## trigonal Al$_{8}$P$_{4}$As$_{3}$Sb in P3m1
GFN1-xTB (tight binding) results
remark: without LO-TO splitting
maximum zone-center phonon frequency (no LO-TO splitting): 464 cm⁻¹

## hexagonal Ga$_{2}$C in P6$_{3}$/mmc
HISS results
remark: without LO-TO splitting
maximum zone-center phonon frequency (no LO-TO splitting): 605 cm⁻¹